First-principles data

rock-salt magnesium monoxide, Fe_i, most stable configuration on the diffusion path
functional: DFT (PBEsol)
remark: a rival form or path lies close; not checked against measurements
charge-state +2 relaxation volume, Fermi level pinned to the valence band edge: 25.6 Å³
relaxation volume ΔV_rel of the +2 charge state, Fermi energy at the conduction band edge: 45.1 Å³

cubic boron monoarsenide in F-43m, (Be_B–H_i) defect complex, lowest-energy configuration for each charge state
functional: DD-r2SCAN
remark: not checked against measurements
V_rel (q = 0): 9.6 Å³
biaxial strain coefficient of the defect formation energy ((001) plane, tensile positive), lowest value over all orientations, charge state 0: -139 meV/%
maximum dE_f/dε over defect orientations for biaxial tensile strain in the (001) plane, charge state 0: -124 meV/%
strain derivative of the defect formation energy for uniaxial stress along [110] (tensile strain positive), charge state 0, minimum over defect orientations: -74 meV/%
rate of change of the formation energy with uniaxial-stress tensile strain along [110], q = 0, highest value over orientations: -49 meV/%

wurtzite aluminium nitride in P63mc, (Ga_Al–Hf_Al) defect complex, lowest-energy configuration for each charge state
functional: HSE06 hybrid DFT
remark: not checked against measurements
charge-state +1 relaxation volume, Fermi level pinned to the valence band edge: 9.9 Å³
relaxation volume ΔV_rel of the +1 charge state, Fermi energy at the conduction band edge: 16.9 Å³
dE_f/dε_∥ ((001) biaxial strain, tension positive, charge state +1, EF = E_VBM): -141 meV/%
formation energy change per unit tensile strain under [100] uniaxial stress, q = +1, EF at the valence band maximum: -50 meV/%

zinc-blende gallium monoarsenide in F-43m, Mo_i, lowest-energy configuration for each charge state
functional: DD-r2SCAN
charge-state +1 relaxation volume, Fermi level pinned to the valence band edge: 9.8 Å³
relaxation volume ΔV_rel of the +1 charge state, Fermi energy at the conduction band edge: 28.0 Å³
dE_f/dε_∥ ((001) biaxial strain, tension positive, charge state +1, EF = E_VBM): -52 meV/%
strain derivative of the defect formation energy for uniaxial stress along [110] (tensile strain positive), charge state +1, EF at the VBM, minimum over defect orientations: -32 meV/%
max ∂E_form/∂ε for [110] uniaxial stress, tension positive, maximum taken over orientations, charge state q = +1, εF = VBM: -19 meV/%

c-elemental silicon, (C_Si–Pt_Si) defect complex, lowest-energy configuration for each charge state
functional: DD-r2SCAN
V_rel (q = 0): -27.7 Å³
rate of change of formation energy with (001) in-plane biaxial tensile strain at charge 0: 217 meV/%
strain derivative of the defect formation energy for uniaxial stress along [110] (tensile strain positive), charge state 0, minimum over defect orientations: 35 meV/%
rate of change of the formation energy with uniaxial-stress tensile strain along [110], q = 0, highest value over orientations: 168 meV/%

Ta4N5 in I4/m, C migration by the interstitial mechanism, on the way C takes a site of N and pushes that atom out, at the highest saddle for diffusion along [001], C next to 1 N
functional: r2SCAN meta-GGA
remark: rough, from a coarse k-mesh
relaxation volume ΔV_rel: 8.7 Å³

molybdenum hemicarbide in Pbcn, bound Cl–vacancy pair, with the vacancy on the C site,, nearest neighbors of Cl: 6 Mo
functional: r2SCAN meta-GGA
remark: rough, from a coarse k-mesh
relaxation volume ΔV_rel: 11.0 Å³

α-quartz silicon(IV) oxide, (Al_Si–As_Si) defect complex, lowest-energy configuration for each charge state
functional: HSE06 hybrid DFT
remark: not checked against measurements
V_rel (q = 0): 3.0 Å³
rate of change of formation energy with (001) in-plane biaxial tensile strain at charge 0: -11 meV/%
strain derivative of the defect formation energy for uniaxial stress along [100] (tensile strain positive), charge state 0, minimum over defect orientations: -20 meV/%
rate of change of the formation energy with uniaxial-stress tensile strain along [100], q = 0, highest value over orientations: 16 meV/%